Hf3 S4 Se1 Te1 (P3m1), +0.8% (0001) biaxial strain by HSE06+D3(BJ) => calculated electronic band gap 0.00 eV